DFT results

formula; space group; system; method; remark; result
TaHfSe2Te2; C2/m; -; HISS; -; density of states within about 0.4 eV of the Fermi level 0.342 states/eV per atom
Ir2TaTi; P4/mmm; (110)-oriented surface, film 10.2 angstroms in thickness; r²SCAN+SOC; doubtful: it includes the strain energy of another functional's geometry; surface energy 2.6 J/m²
wurtz-stannite CZSiS; -; Pd_Zn defect, 1 of 4 replaced; r²SCAN+SOC; doubtful: it includes the strain energy of another functional's geometry; substitution energy 2.1 eV
Ni2Ti4O; Fd-3m; -; r²SCAN+rVV10; -; energy of formation -1.2 eV per atom
YGa6; P4/nbm; (101) surface, 11.6 Å film; DFT (LDA); -; work function 4.3 eV
Ag5Pd4; I4/mmm; Cd_Ag defect (next to 6 Ag and 6 Pd), 1 of 15 replaced; hybrid DFT (HSE06); doubtful; density of states within about 0.4 eV of the Fermi level 0.227 states/eV per atom
1T-PtS2; P-3m1; Sb substituting for S, 1 in 18; r²SCAN+D3(BJ)-ATM; doubtful; "net spin moment of the cell 0.407 μB; largest spin moment on one atom 0.052 μB"
ScRbF2Cl2; P4/mmm; -; DFT (r2SCAN); -; volume 23 Å³ per atom
silicon monotelluride (SiTe); P-3m1; two-dimensional crystal, 1L; r²SCAN+rVV10; -; "mean distance to the nearest neighbour 2.669 Å; height between the outermost atoms 4.474 Å; lattice constant a 3.857 Å"
La4SbN2; P2_1/m; Vac_La^{×} defect (16-fold site), 28 atoms/cell; DFT (r2SCAN); -; density of states within about 0.4 eV of the Fermi level 0.559 states/eV per atom
Mn2SrSb2; P-3m1; Sn_Sb defect, 1 of 12 replaced; r²SCAN+rVV10; -; substitution energy 1.2 eV
NbZnF6; P312; (11-20)-oriented surface, film 7.5 angstroms in thickness; hybrid DFT (HSE06); -; work function 5.3 eV
RhLa6P2S3; C2/m; Vac_S^{×} defect (site 2 of 2), 36 atoms/cell; DFT (r2SCAN); -; density of states within about 0.4 eV of the Fermi level 0.565 states/eV per atom
Ni7W6; R-3m; (10-11)-oriented surface, film 12.1 angstroms in thickness; vdW-DF3-opt1; doubtful: it includes the strain energy of another functional's geometry; surface energy 3.3 J/m²
CaPdO3; P6322; neutral Pd vacancy, 30-atom cell, from the pure elements; DFT (PBEsol); doubtful; defect formation energy 5.0 eV
HfPtGe; P-62m; -; DFT (r2SCAN); -; energy of formation -0.9 eV per atom